{"compound": "fayalite (iron(II) orthosilicate)", "method": "revPBE+D3", "remark": "D3 may have made this false", "energy of formation [eV per atom]": -1.69, "experiment": "formation enthalpy = -1479.9 kJ/mol (fayalite, 298 K)"}
{"compound": "strontium tetraborate", "space_group": "Pmn2_1, #31", "method": "revPBE", "energy of formation [eV per atom]": -2.44, "experiment": "formation enthalpy = -3332.6 kJ/mol (orthorhombic, 298 K)"}
{"compound": "CsLu7S11", "space_group": "Cmce, #64", "method": "LAK", "energy of formation [eV per atom]": -2.28}
{"compound": "tetragonal LaC2", "space_group": "I4/mmm", "method": "vdW-DF3-opt2", "energy of formation [eV per atom]": -0.24, "experiment": "formation enthalpy = -17 kcal/mol (298 K)"}
{"compound": "full-Heusler Ru2TiSn", "method": "HSEsol", "energy of formation [eV per atom]": -0.87}
{"compound": "orthorhombic perovskite neodymium scandium oxide", "method": "DFT (r2SCAN)", "energy of formation [eV per atom]": -3.80}
{"compound": "antifluorite Rb2S", "space_group": "Fm-3m", "method": "revPBE", "energy of formation [eV per atom]": -0.97, "experiment": "formation enthalpy = -365 kJ/mol, or -1.26 eV/atom (298 K)"}
{"compound": "A15 Nb3Ge", "space_group": "Pm-3n", "method": "rVV10", "energy of formation [eV per atom]": -0.23}